PBE+U run on (11-20)-oriented CoPtOSe surface [R3m, no. 160], 4.7 Å thin film finished: workfunction = 4.89 eV
DFT (LDA) run on Ti2N2ClBr [R3m, no. 160] finished: cell volume per atom = 14.7 Å³ per atom
WC run on Ti3HfSi3Ge [Pm, no. 6] finished: cell volume per atom = 15.5 Å³ per atom
DFT-PBE run on GeSi4C [Cm, no. 8], B(C), 1 of 6 replaced finished: density of states within about 0.4 eV of the Fermi energy = 0.083 states/eV per atom
DFT-PBEsol run on AlGa3AsSb3 [R3m, no. 160], V(Sb) (q = 0) (site 3 of 3), biaxial ε∥ = -1.5%, (0001) plane in the ordered lattice's basis, cell size 32 atoms, μi at pure-element values (remark: doubtful) finished: formation energy = 2.42 eV
DFT-PBE run on (010)-oriented BaSeS surface [Cc, no. 9], 7.4 Å thin film finished: surface energy per unit area = 0.54 J m-2
SevenNet-l3i5 (machine-learned potential) run on AgSb2AlTe5 [P3m1, no. 156], Ge(Al), 1 of 4 replaced (remark: doubtful: it includes the strain energy of another functional's geometry) finished: energy of substitution = 0.48 eV
DFT-PBE run on Sn3CuZr5 [P63/mcm, no. 193] finished: density of states within about 0.4 eV of the Fermi energy = 0.784 states/eV per atom